| Formula | Space group | Functional | Field gradient Vzz (Sn) [×10²¹ V/m²] | Field gradient's asymmetry (Sn) |
|---|---|---|---|---|
| Rh2CrSn | I4/mmm | r²SCAN | -1.81 | 0.00 |